{"formula": "BaCaZnTe3", "sg": "Cmcm", "case": "neutral Te vacancy (5-fold site), 36-atom cell, from the pure elements", "xc": "HSE06 hybrid DFT", "E_f [eV]": 2.7}
{"formula": "Mo2 Nb2 Si10 Ta1", "sg": "#69", "case": "neutral vacancy on the silicon sublattice (V_Si) (next to 2 Mo, 5 Si and 3 Ta), 45-site supercell, all Δμ = 0 relative to the elemental phases", "xc": "PET-OMat-S (machine-learned potential)", "E_f [eV]": 2.8}
{"formula": "B1 Be2 F2 H4 N1 O3", "sg": "#146", "case": "neutral beryllium self-interstitial (Be_i), 52-site supercell, all Δμ = 0 relative to the elemental phases", "xc": "BEEF-vdW", "remark": "doubtful: it includes the strain energy of another functional's geometry", "E_f [eV]": -0.5}
{"formula": "LaRhSn5", "sg": "P4/mmm", "case": "neutral Rh-on-La antisite, 28-atom cell, from the pure elements", "xc": "r2SCAN+SOC", "remark": "doubtful: it includes the strain energy of another functional's geometry", "E_f [eV]": 2.4}
{"formula": "Bi1 Se3 Te4 Y8", "sg": "#166", "case": "neutral selenium self-interstitial (Se_i), 32-site supercell, all Δμ = 0 relative to the elemental phases", "xc": "PET-MAD-S 1.6 (machine-learned potential)", "E_f [eV]": 0.8}
{"formula": "Zr5ZnSb3", "sg": "P63/mcm", "case": "neutral Zr-on-Zn antisite, 36-atom cell, from the pure elements", "xc": "r2SCAN meta-GGA", "E_f [eV]": 2.9}
{"formula": "K2UO4 (potassium uranate)", "sg": "#139", "case": "neutral vacancy on the potassium sublattice (V_K), 35-site supercell, all Δμ = 0 relative to the elemental phases", "xc": "DFT (PBEsol)", "E_f [eV]": 3.8}
{"formula": "Mg2 Pd9 Ti1", "sg": "#123", "case": "neutral antisite palladium on the magnesium sublattice (Pd_Mg), 48-site supercell, all Δμ = 0 relative to the elemental phases", "xc": "HSE06 hybrid DFT", "remark": "doubtful: it includes the strain energy of another functional's geometry", "E_f [eV]": 1.9}
{"formula": "Au1 Bi2 Y1", "sg": "#123", "case": "neutral vacancy on the gold sublattice (V_Au), 32-site supercell, all Δμ = 0 relative to the elemental phases", "xc": "HSE06 hybrid DFT", "remark": "doubtful: it includes the strain energy of another functional's geometry", "E_f [eV]": 0.5}
{"formula": "Al7 Au1 La2", "sg": "#99", "case": "neutral vacancy on the lanthanum sublattice (V_La) (next to 16 Al), 40-site supercell, all Δμ = 0 relative to the elemental phases", "xc": "MS-PBEl", "remark": "doubtful: it includes the strain energy of another functional's geometry", "E_f [eV]": 3.6}
{"formula": "Mn2 Si1 Y1", "sg": "#160", "case": "neutral vacancy on the manganese sublattice (V_Mn) (site 2 of 2), 32-site supercell, all Δμ = 0 relative to the elemental phases", "xc": "optPBE-vdW", "remark": "doubtful: it includes the strain energy of another functional's geometry", "E_f [eV]": 1.8}
{"formula": "Hf4 Pt1 Se6 Te4", "sg": "#156", "case": "neutral antisite platinum on the selenium sublattice (Pt_Se) (site 4 of 6), 45-site supercell, all Δμ = 0 relative to the elemental phases", "xc": "r2SCAN+D3(BJ)", "E_f [eV]": 2.1}
{"formula": "GeTe (germanium telluride)", "case": "neutral antisite germanium on the tellurium sublattice (Ge_Te) in a sheet, 32-atom supercell, Te-rich conditions", "xc": "r2SCAN meta-GGA", "E_f [eV]": 1.6}
{"formula": "Ge6SiC", "sg": "R3m", "case": "neutral Si vacancy, 32-atom cell, from the pure elements", "xc": "DFT-LDA", "remark": "doubtful: it includes the strain energy of another functional's geometry", "E_f [eV]": 3.1}
{"formula": "Co2 Fe1 Hf3", "sg": "#164", "case": "neutral antisite cobalt on the hafnium sublattice (Co_Hf) (next to 4 Co and 4 Fe), 36-site supercell, all Δμ = 0 relative to the elemental phases", "xc": "DFT (PBEsol)", "E_f [eV]": 1.5}
{"formula": "La1 Mg1 Pd1 Si2", "sg": "#119", "case": "neutral antisite magnesium on the palladium sublattice (Mg_Pd), 25-site supercell, all Δμ = 0 relative to the elemental phases", "xc": "r2SCAN meta-GGA", "E_f [eV]": 1.6}